Simulation summary

Calculations on Ti-covered hcp Ru(0001), coverage of one Ti atom per surface cell (periodic surface cell of 101 Å²) with LAK + Boltzmann transport (remark: the same calculation in r2SCAN missed its lab check) yield a diffuseness 1 - p of electron scattering (share of drift momentum lost, 0 if specular) of 0.438, an added resistivity times thickness per surface of a thick film of 3.14 μΩ cm nm, a diffuse-scattering cross-section per defect of 40.8 Å² and a rise in resistivity times thickness over the clean surface's, scaled to one defect per nm² of 2.93 μΩ cm nm.
Calculations on the Si-terminated (111) surface of fluorite NiSi2 after random deposition of 8.0 O atoms/nm² and annealing (averaged over 2 configurations, as-cleaved spacing of 0.78 Å between the top layer and the next (Ni) layer, 151 Å² surface cell) with PBEsol + Boltzmann transport (remark: the same calculation in r2SCAN missed its lab check on pure metals) yield a diffuseness 1 - p of electron scattering (share of drift momentum lost, 0 if specular) of 0.763 and an added resistivity times thickness per surface of a thick film of 21.60 μΩ cm nm.
Calculations on bcc Mo(211) roughened by 0.25 monolayer of its own atoms on random lattice sites (average of 2 samples, 146 Å² surface supercell) with LAK + Boltzmann transport (remark: the same calculation in r2SCAN missed its lab check) yield a diffuseness 1 - p of electron scattering (share of drift momentum lost, 0 if specular) of 0.744, an added resistivity times thickness per surface of a thick film (averaged over current directions) of 8.83 μΩ cm nm, an added resistivity times thickness per surface of a thick film (current along [1-1-1]) of 7.93 μΩ cm nm and an added resistivity times thickness per surface of a thick film (current along [01-1]) of 9.72 μΩ cm nm.
Calculations on annealed fcc Cu(110) surface with 12.9 randomly deposited O atoms per nm² (average of 2 samples, 108 Å² surface supercell) with LAK + Boltzmann transport (remark: the same calculation in r2SCAN missed its lab check; some of the deposited atoms didn't stay; a lower electronic state was found but not used) yield a diffuseness 1 - p of electron scattering (share of drift momentum lost, 0 if specular) of 0.595, an added resistivity times thickness per surface of a thick film (averaged over current directions) of 7.84 μΩ cm nm, an added resistivity times thickness per surface of a thick film (current along [1-10]) of 7.63 μΩ cm nm and an added resistivity times thickness per surface of a thick film (current along [001]) of 8.06 μΩ cm nm.
Calculations on atomically smooth, adsorbate-free Si-terminated LuSi(110) with the CrB structure (as-cut d12 = 0.60 Å, second layer (Si), 1x1 surface unit cell) with LAK + Boltzmann transport (remark: the same calculation in r2SCAN missed its lab check on pure metals) yield a diffuseness 1 - p of electron scattering (share of drift momentum lost, 0 if specular) of 0.646, an added resistivity times thickness per surface of a thick film (averaged over current directions) of 18.10 μΩ cm nm, an added resistivity times thickness per surface of a thick film (current along [001]) of 1.43 μΩ cm nm, an added resistivity times thickness per surface of a thick film (current along [1-10]) of 34.71 μΩ cm nm, a diffuseness 1 - p of electron scattering (share of drift momentum lost, 0 if specular) (before relaxation) of 0.645 and an added resistivity times thickness per surface of a thick film (if it were fully diffuse) of 28.02 μΩ cm nm.
Calculations on Al/Zr-terminated L12 Zr3Al(100) with a flat, clean surface (1×1 surface unit cell) with r2SCAN + Boltzmann transport (remark: this method missed its lab check on pure metals) yield a diffuseness 1 - p of electron scattering (share of drift momentum lost, 0 if specular) of 0.195, an added resistivity times thickness per surface of a thick film of 5.54 μΩ cm nm, a diffuseness 1 - p of electron scattering (share of drift momentum lost, 0 if specular) (before relaxation) of 0.208 and an added resistivity times thickness per surface of a thick film (if it were fully diffuse) of 28.48 μΩ cm nm.
Calculations on smooth, clean B20-CoSi(110) surface, Si-terminated (as-cut d12 = 0.39 Å, second layer (Si), 1x1 surface unit cell) with PBEsol + Boltzmann transport (remark: the same calculation in r2SCAN missed its lab check on pure metals; leaves out conduction by topological surface states) yield a diffuseness 1 - p of electron scattering (share of drift momentum lost, 0 if specular) of 0.147, an added resistivity times thickness per surface of a thick film (averaged over current directions) of 27.64 μΩ cm nm, an added resistivity times thickness per surface of a thick film (current along [001]) of 32.75 μΩ cm nm, an added resistivity times thickness per surface of a thick film (current along [1-10]) of 22.59 μΩ cm nm, a diffuseness 1 - p of electron scattering (share of drift momentum lost, 0 if specular) (before relaxation) of 0.130 and an added resistivity times thickness per surface of a thick film (if it were fully diffuse) of 187.44 μΩ cm nm.
Calculations on D022 Al3Hf(112) with one adsorbed H atom per cell (116 Å² surface cell) with PBEsol+SOC + Boltzmann transport (remark: the same calculation in r2SCAN missed its lab check on pure metals) yield a diffuseness 1 - p of electron scattering (share of drift momentum lost, 0 if specular) of 0.811, an added resistivity times thickness per surface of a thick film (averaged over current directions) of 21.68 μΩ cm nm, an added resistivity times thickness per surface of a thick film (current along [11-1]) of 24.93 μΩ cm nm, an added resistivity times thickness per surface of a thick film (current along [1-10]) of 18.44 μΩ cm nm, a diffuse-scattering cross-section per defect of 10.7 Å² and a rise in resistivity times thickness over the clean surface's, scaled to one defect per nm² of 2.87 μΩ cm nm.
Calculations on fcc Ir(100) with a p(1×1) H overlayer at 1 ML coverage (1×1 surface unit cell) with PBEsol+SOC + Boltzmann transport (remark: the same calculation in r2SCAN missed its lab check; the layer's order was imposed; the layer has no moiré or disorder to scatter from) yield a diffuseness 1 - p of electron scattering (share of drift momentum lost, 0 if specular) of 0.267 and an added resistivity times thickness per surface of a thick film of 2.05 μΩ cm nm.
With LAK + Boltzmann transport, we obtain for CsCl-type NiAl(110) roughened by a two-layer-high mound of about one monolayer of its own atoms (periodic surface cell of 93 Å²) (remark: the same calculation in r2SCAN missed its lab check on pure metals) a diffuseness 1 - p of electron scattering (share of drift momentum lost, 0 if specular) of 0.896, an added resistivity times thickness per surface of a thick film (averaged over current directions) of 12.46 μΩ cm nm, an added resistivity times thickness per surface of a thick film (current along [001]) of 8.51 μΩ cm nm and an added resistivity times thickness per surface of a thick film (current along [1-10]) of 16.43 μΩ cm nm.
Calculations on MnP-type NiSi(010) under a thin melt-quenched Ta layer (layer of 26 atoms per nm², mean of 2 samples, 114 Å² surface cell) with r2SCAN + Boltzmann transport (remark: this method missed its lab check on pure metals; a learned potential made the layer; so thin a layer can crystallize, which makes the result depend on the cell) yield a diffuseness 1 - p of electron scattering (share of drift momentum lost, 0 if specular) of 0.861, an added resistivity times thickness per surface of a thick film (averaged over current directions) of 18.68 μΩ cm nm, an added resistivity times thickness per surface of a thick film (current along [100]) of 14.27 μΩ cm nm and an added resistivity times thickness per surface of a thick film (current along [001]) of 23.09 μΩ cm nm.
With r2SCAN + Boltzmann transport, we obtain for TiN-capped hcp Ru(10-10) with a thin, melt-quenched cap (overlayer of 43 atoms/nm², averaged over 2 samples, substrate cut with a first interlayer spacing of 0.78 Å, surface cell area 92 Å²) (remark: this method missed its lab check; a learned potential made the layer; so thin a layer can crystallize, which makes the result depend on the cell; a lower electronic state was found but not used) a diffuseness 1 - p of electron scattering (share of drift momentum lost, 0 if specular) of 0.711, an added resistivity times thickness per surface of a thick film (averaged over current directions) of 4.81 μΩ cm nm, an added resistivity times thickness per surface of a thick film (current along [1-210]) of 6.23 μΩ cm nm and an added resistivity times thickness per surface of a thick film (current along [0001]) of 3.38 μΩ cm nm.
With r2SCAN + Boltzmann transport, we obtain for Ta-terminated CuAl2-type Ta2Si(110) with a flat, clean surface (cut with its top layer 0.75 Å above the next (Si) layer, primitive surface cell) (remark: this method missed its lab check on pure metals; a lower electronic state was found but not used) a diffuseness 1 - p of electron scattering (share of drift momentum lost, 0 if specular) of 0.239, an added resistivity times thickness per surface of a thick film (averaged over current directions) of 6.76 μΩ cm nm, an added resistivity times thickness per surface of a thick film (current along [001]) of 5.32 μΩ cm nm, an added resistivity times thickness per surface of a thick film (current along [1-10]) of 8.19 μΩ cm nm, a diffuseness 1 - p of electron scattering (share of drift momentum lost, 0 if specular) (before relaxation) of 0.281 and an added resistivity times thickness per surface of a thick film (if it were fully diffuse) of 28.29 μΩ cm nm.
With PBEsol + Boltzmann transport, we obtain for face-centred cubic iridium (100) with a thin melt-quenched SiO2 cap layer (layer atom density 38 per nm², sample mean (N = 2), simulation cell area 118 Å²) (remark: the same calculation in r2SCAN missed its lab check; a learned potential made the layer) a diffuseness 1 - p of electron scattering (share of drift momentum lost, 0 if specular) of 0.721 and an added resistivity times thickness per surface of a thick film of 5.30 μΩ cm nm.
Calculations on I4/mmm Pt2Si(112) with a flat, clean surface (periodic surface cell of 137 Å²) with LAK + Boltzmann transport (remark: the same calculation in r2SCAN missed its lab check on pure metals) yield a diffuseness 1 - p of electron scattering (share of drift momentum lost, 0 if specular) of 0.801, an added resistivity times thickness per surface of a thick film (averaged over current directions) of 23.99 μΩ cm nm, an added resistivity times thickness per surface of a thick film (current along [11-1]) of 20.51 μΩ cm nm, an added resistivity times thickness per surface of a thick film (current along [1-10]) of 27.45 μΩ cm nm, a diffuseness 1 - p of electron scattering (share of drift momentum lost, 0 if specular) (before relaxation) of 0.801 and an added resistivity times thickness per surface of a thick film (if it were fully diffuse) of 29.96 μΩ cm nm.
With PBEsol+SOC + Boltzmann transport, we obtain for bcc W(110) with one adsorbed Ti atom per cell (114 Å² surface cell) (remark: the same calculation in r2SCAN missed its lab check; a lower electronic state was found but not used) a diffuseness 1 - p of electron scattering (share of drift momentum lost, 0 if specular) of 0.444, an added resistivity times thickness per surface of a thick film (averaged over current directions) of 7.00 μΩ cm nm, an added resistivity times thickness per surface of a thick film (current along [001]) of 8.31 μΩ cm nm, an added resistivity times thickness per surface of a thick film (current along [1-10]) of 5.70 μΩ cm nm, a diffuse-scattering cross-section per defect of 42.9 Å² and a rise in resistivity times thickness over the clean surface's, scaled to one defect per nm² of 6.76 μΩ cm nm.